| Crystal | System | Method | Remark | ⁷⁵As NQCC [MHz] | Voronoi spin population of the atom [electrons] |
|---|---|---|---|---|---|
| cubic GaAs | Pt substituting for Ga (Pt_Ga), charge +1, spin 1, about Cs symmetry, nucleus: As with 1 Pt at 2.44 Å and 3 Ga at 2.47 to 2.48 Å, 2.44 Å from the atom with the most spin | r²SCAN on HSE06 geometries | the ground state is unsure; sensitive to the k-mesh | 26.8 | 0.239 |